Computed values

Within transition-state theory on ωB97M-V//r²SCAN+rVV10, the reaction O-H* + Hf(NEtMe)4 → O-Hf(NEtMe)3* + HNEtMe (Hf(NEtMe)4 = tetrakis(ethylmethylamido)hafnium) at a full inhibitor layer of trimethoxy(propyl)silane (bound by Si(nPr)(OMe)3 + H* → SiC5H13O2* + CH4O; 2.5 per nm²), less one molecule per cell, on non-crystalline HfO₂ with 6.7 surface OH groups per square nanometer (1.19 nm² cell, gas at 10 Pa) (remark: not checked against measurements; one patch of a glass that a learned potential made; with estimated vibrations) is found to have a log10 of the rate constant of the reverse reaction in s⁻¹ at 250 °C of 1.3, a log10 of the rate coefficient for desorption of the gaseous product in s⁻¹ at 250 °C of 13.0 and a base-10 logarithm of the reactive sticking coefficient, 250 °C of -12.2. Within RPBE, Ga on Ag's site in Ag in Fm-3m (remark: the same calculation in PBEsol missed its lab check) is found to have a principal value of the isotropic elastic dipole tensor, P (positive = expansive) of -0.8 eV. Within a mean-field microkinetic model on optB88-vdW//rev-vdW-DF2 (worse than guessing on published processes), thermal ALD of RhSi on Si-terminated MnP-type RhSi(011) (axes b < a < c) from Rh(acac)(CO)2, then Si3H8 (doses: 10 Pa for 2 s then 100 Pa for 10 s, with 5 s purges, acac: acetylacetonate) (remark: this model missed its lab check; growth from the precursor alone may be false; the precursor already loosens a ligand as it lands; the model has no sink for the precursor's carbon, so any that stays limits growth; saturation is unsure, as dense layers rebuild the surface; no growth of RhSi, with solid SiO2 favoured; that may be false, as this functional puts deposition too far uphill) is found to have a net Rh GPC at 200 °C of 0.00 atoms/nm², a net Si GPC at 200 °C of 0.00 atoms/nm², a net Rh GPC at 300 °C of 0.00 atoms/nm² and a net Si GPC at 300 °C of 0.00 atoms/nm². Within r²SCAN with a full core hole, an O atom (neighbours Ga at 1.87 Å (which has 4 O), Ga at 1.88 Å (5 O), Ga at 1.89 Å (4 O); 2.4 Å from the defect) at an O vacancy (charge 0; the missing O was bonded to 4 Ga; nearest metals Ga at 1.5 Å, Ga at 1.8 Å, Ga at 2.3 Å, Ga at 2.3 Å and Ga at 3.4 Å) in amorphous-phase Ga₂O₃ (1 eV broadening, energy scale calibrated to ZnO's measured peak) (remark: such values missed their lab check; a learned potential made the glass) is found to have an O K-edge absorption onset at a cross section of 0.25 Mb of 532.98 eV, a centre of gravity of the oxygen K-edge X-ray absorption spectrum over 528–548 eV of 539.02 eV, a photon energy of the 1st of 3 absorption maxima at the oxygen K edge of 534.4 eV, an O K-edge XAS peak position (peak 2 of 3) of 536.5 eV and an oxygen K-edge NEXAFS peak position (3rd peak out of 3) of 544.3 eV. Within r²SCAN with HSE06 band edges, a Co-on-Ga substitution (CoGa) in ZnInGaO₄ (indium gallium zinc oxide) in R3m, No. 160 (in the growth that favours it most, with chemical potentials relative to the elements of -2 eV for Co and -3.76 eV for Ga) (remark: not checked against measurements) is found to have an energy of formation for net charge +1 with the electron chemical potential at the VBM of -0.32 eV, an energy of formation for net charge 0 with the electron chemical potential at the VBM of 0.85 eV, an energy of formation for net charge -1 with the electron chemical potential at the VBM of 3.33 eV and a defect formation energy at mid-gap of 0.85 eV. Within harmonic transition-state theory on r²SCAN+rVV10//rev-vdW-DF2, the reaction HCOOH* → COOH* + H* on Ru(0001) precovered with 1.9 (EtCp) per nm² (1.59 nm² cell) (remark: the same calculation in rev-vdW-DF2 missed its lab check on clean surfaces' barriers) is found to have a log₁₀ of the forward rate constant kf (s⁻¹) at 200 °C of 11.9, a log₁₀ of the forward rate constant kf (s⁻¹) at 300 °C of 12.1, a log₁₀ of the forward rate constant kf (s⁻¹) at 400 °C of 12.2 and a lg(k_rev/s⁻¹) at 300 °C, site-normalised, unit coverages of 3.2. Within LDA on PBEsol geometries, randomly placed C atoms on Si sites in TiSi₂ (titanium disilicide) in Fddd, No. 70 (6.2 per 100 lattice sites, or 9% of the Si sites) is found to have a g(EF), electronic density of states per atom at the Fermi level of 0.38 states/(eV atom). Within HSE06 on r²SCAN geometries, an In atom (bonded to 5 O; 3.77 Å from the defect) at interstitial H (charge -1; as H on metal; nearest metals Zn at 1.6 Å, Zn at 1.7 Å, Zn at 2.6 Å, Zn at 2.6 Å and Zn at 2.8 Å) in amorphous indium zinc oxide with an atomic In:Zn ratio of 1:3 (remark: such values missed their lab check, which had only other elements; a learned potential made the glass; usually not the lowest form at this charge; includes a lasting rearrangement of the glass) is found to have a quadrupole coupling constant C_Q of ¹¹⁵In of -253 MHz. Within r²SCAN+rVV10, the band of the Si-As stretch of AsH2 bonded to Si (mixed with the motion of the slab's own bonds; one mode per cell) at the reacting site after the step AsH3(g) → AsH2* + H* (at the two atoms of one dimer (bare Si and bare Ge)) on adsorbate-free Si(001)-(2x1) (2.4 nm² cell) (remark: the product may have lower forms; less sure, as it couples to atoms that were held) is found to have a harmonic frequency of 405 cm-1. Within r²SCAN, F_i defect in an MIM stack, Ru(0001)/a-Al₂O₃/Ru(0001) (2.2 Å from the electrode's outer plane at interface 1, 10.5×10¹³ per cm²) (remark: one site in one model; another form of the defect shifts it differently; only its sign was checked against measurements) is found to have a Δφbn (positive if EWF rises) of 0.13 eV. Within r²SCAN ΔSCF on r²SCAN+rVV10 geometries, an N atom (bonded to 2 C and Ti; N-C 1.43 to 1.44 Å, N-Ti 1.95 Å) of intact adsorbed Ti(NMe2)4 on bare RuAl(110) (coverage 1.00 per nm²) (remark: not checked against measurements) is found to have a N 1s binding energy shift with respect to N bound to 2 C and one Ti in gas-phase TDMAT (work function of the adsorbate-free surface added) of 0.04 eV, an initial-state part of the N 1s shift (relative to N bonded to 2 C and Ti in gaseous Ti(NMe2)4, after adding the adsorbate-free surface's work function) of 2.14 eV and a final-state (screening) part of the N 1s shift (relative to N bonded to 2 C and Ti in gaseous Ti(NMe2)4, after adding the adsorbate-free surface's work function) of -2.10 eV. An O atom (bonded to 2 Si at 1.62 to 1.64 Å with an angle of 130°; 4.7 Å into the amorphous SiO2 from the electrode's outer plane) in a stack of W(110)/a-SiO₂/W(110) stack with 1.8 extra O atoms per nm² was studied in r²SCAN ΔSCF (remark: atoms' shifts narrowly missed their lab check; one small model of the interface; the stack has a lower, rebuilt form; the oxide's binding energies are probably too high), where its binding energy of the oxygen 1s core level from the Fermi energy, calibrated using one experimental line equals 532.71 eV.